With HISS, we obtain for LiF (lithium fluoride) in #139 a theoretical smallest direct gap of 10.57 eV. As measured, LiF (Fm-3m) has a band gap of 14.2 eV.
With DD-r2SCANH, we obtain for GaInLi2Se4 in #82 a theoretical smallest direct gap of 3.424 eV.
With HSE06 hybrid DFT, we obtain for AlB3As4 in #160 (external pressure of 10 GPa) (remark: doubtful) a theoretical smallest direct gap of 1.792 eV.
With evGW0@r2SCAN, we obtain for AlBNP in #26 (biaxially strained by -1.5% in the (100) plane) a theoretical smallest direct gap of 1.889 eV.